The band of the bend of OH bonded to two Hf (the 5th highest in wavenumber of 5 such; one mode per cell) on HfO2 (amorphous, surface OH: 6.7 nm⁻²) (A_cell = 1.2 nm²) was studied in rev-vdW-DF2 (remark: not checked against measurements; one small patch, and a learned potential made the glass), where its infrared intensity (per cell, field normal to the surface) equals 43 km/mol.

The band of the Si-O stretch of OH bonded to Ga and Si (mixed with the motion of the slab's own bonds; one mode per cell) at the reacting site after the step O-H* + GaMe3 → O-GaMe2* + CH4 on OH-terminated α-cristobalite SiO2(101) with 4.9 single Si-OH groups per nm² (A_cell = 1.6 nm²) was studied in PBEsol (remark: not checked against measurements; the product may have lower forms; rough, from few k-points), where its infrared intensity (per cell, summed over both in-plane directions) equals 200 km/mol.

Within rev-vdW-DF2, the band of the Mo-O stretch of O bonded to Mo and Si (mixed with the skeletal bend at Si bonded to O and three Si; one mode per cell) at the reacting site after the step MoO2Cl2 → MoO2Cl* + Cl* on bare Si(100), with buckled dimers (p(2×2)) (1.2 nm² cell) (remark: not checked against measurements; the product may have lower forms) is found to have an infrared intensity (per cell, field normal to the surface) of 0.5 km/mol.

The band of the C-C stretch of CH bonded to two C and Hf (the higher in wavenumber of 2 such; 2 modes per cell) at the reacting site after the step N-H* + HfCp(NMe2)3 → N-Hf(C5H5)(NMe2)2* + HNMe2 on β-Si3N4(0001) with 6.0 NH2/nm² and 6.0 NH/nm² (A_cell = 1.5 nm²) was studied in PBEsol (remark: not checked against measurements; the product may have lower forms; rough, from few k-points), where its infrared intensity (per cell, summed over both in-plane directions) equals 2.4 km/mol.